First-principles data

compound & case & functional & remark & participation of the named motion in the band [%] \\
\hline
(101) surface of α-cristobalite SiO$_{2}$ with 4.9 Q³ silanols/nm² & band of the bend of OH bonded to Si (mixed with the Si-O stretch of OH bonded to Si; motion of the slab's own bonds; the 2nd highest in wavenumber of 3 such; one mode per cell) at the reacting site after the step Ge-O-H* + HfCl4 → Ge-O-HfCl3* + HCl (earlier: GeCl4 binds at O-H and loses Cl as HCl, then H2O replaces the grafted group's Cl with OH, releasing HCl (three times)), lateral cell size 1.6 nm² & r2SCAN+rVV10 & the product may have lower forms & 40 \\